First-principles data

MoSnSe4, sheet by DFT (PBEsol) -> mean nearest-neighbour (NN) spacing 2.553 Å, thickness excluding van der Waals radii 3.130 Å, lattice parameter along the a axis 3.441 Å, lattice constant b 6.823 Å, mean Mo-site bond distance (CN = 6) 2.531 Å
BaPd2P2 in P4/mmm, on the lattice of BaPd2As2 by DFT (PBEsol) -> mean nearest-neighbour (NN) spacing 2.625 Å, mean P-site bond distance (CN = 6) 2.581 Å
Li4SrSe2I2 in P4/mmm, +1.5% shear strain between [001] and [100] by DFT (PBEsol) -> mean nearest-neighbour (NN) spacing 2.678 Å, minimum distance from Se to its nearest neighbors 2.472 Å, longest Se–neighbour distance in the first coordination sphere 2.473 Å
BiRuO3 in R3c, +1.6% biaxial (0001) strain at constant perpendicular cell length by DFT (PBE) -> mean nearest-neighbour (NN) spacing 2.155 Å, minimum distance from O to its nearest neighbors 2.089 Å, longest O–neighbour distance in the first coordination sphere 2.103 Å